DFT-r2SCAN predicts that N on O's site in amorphous InGaZnO4 (cooled at 270 K/ps) (at an O site originally bonded to Ga at 1.90 Å, Zn at 1.98 Å, Zn at 2.05 Å, In at 2.19 Å, Fermi level at the conduction band minimum, against ½N2 and ½O2) (remark: a learned potential made the glass; not checked against measurements, and a related check on crystals missed; a single hole may be bound too weakly; one site in one model) has a formation energy in charge state 0 of 4.65 eV.
r²SCAN+rVV10 gives one NH3 molecule in SiO2 (amorphous, ordinary density, from bond switching) (at one cell's lowest site, centred 2.11 Å from the nearest atom of the undisturbed glass, closest contact N to Si 1.90 Å) (remark: not checked against measurements; the glass is a bond-switching model) an incorporation energy relative to the isolated gas species (negative if bound) of -0.95 eV and a zero-point vibrational energy (ZPVE) correction to the solution energy of 0.18 eV.